Simulation summary

BaLaBiZrO₆ (space group R3, no. 146) by r²SCANh -> onset of strong absorption (10 per μm) 5.039 eV, reflectance at 589 nm 12.96 %, refractive index at 589 nm 2.125, extinction coefficient at 589 nm 0.000, refractive index at 193 nm 2.970, extinction coefficient at 193 nm 0.929
InB₄N₅ (space group Imm2, no. 44) by DFT (r2SCAN) -> onset of strong absorption (10 per μm) 4.490 eV, reflectance at 589 nm 16.11 %, refractive index at 589 nm 2.341, extinction coefficient at 589 nm 0.000, refractive index at 193 nm 2.517, extinction coefficient at 193 nm 0.387
oxygen (O) (space group P4₂/mnm, no. 136), pressure: 6 GPa by r²SCAN+D4 -> onset of strong absorption (10 per μm) 6.316 eV, reflectance at 589 nm 4.196 %, refractive index at 589 nm 1.515, extinction coefficient at 589 nm 0.000, refractive index at 193 nm 2.100, extinction coefficient at 193 nm 0.229; vs measured: O2 (solid) at ambient pressure: refractive index = 1.25 (4 K)
La3Cu3Sb4 (space group I-43d), at 4 GPa by DFT (PBEsol) -> onset of strong absorption (10 per μm) 1.120 eV, reflectance at 589 nm 54.12 %, refractive index at 589 nm 4.622, extinction coefficient at 589 nm 2.948, refractive index at 193 nm 1.183, extinction coefficient at 193 nm 2.270
ordered RbNaCuSb₀.₅P₀.₅ (space group Pm, no. 6) by MVS -> onset of strong absorption (10 per μm) 1.810 eV, reflectance at 589 nm 23.44 %, refractive index at 589 nm 2.781, extinction coefficient at 589 nm 0.483, refractive index at 193 nm 1.325, extinction coefficient at 193 nm 1.655
calcium dihydride (CaH₂) (space group Fm-3m, no. 225) by r²SCAN+D3(BJ) -> onset of strong absorption (10 per μm) 3.859 eV, reflectance at 589 nm 11.36 %, refractive index at 589 nm 2.017, extinction coefficient at 589 nm 0.000, refractive index at 193 nm 1.581, extinction coefficient at 193 nm 0.696
ordered TiRhSb₀.₇₅As₀.₂₅ (space group P-43m, no. 215) by hybrid DFT (HSE06) -> onset of strong absorption (10 per μm) 2.505 eV, reflectance at 589 nm 41.42 %, refractive index at 589 nm 4.611, extinction coefficient at 589 nm 0.045, refractive index at 193 nm 2.002, extinction coefficient at 193 nm 1.987
La₂Hf₂O₅Se₂ (space group I4/mmm, no. 139) by OFR2 -> onset of strong absorption (10 per μm) 3.531 eV, reflectance at 589 nm 19.69 %, refractive index at 589 nm 2.595, extinction coefficient at 589 nm 0.003, refractive index at 193 nm 2.532, extinction coefficient at 193 nm 1.780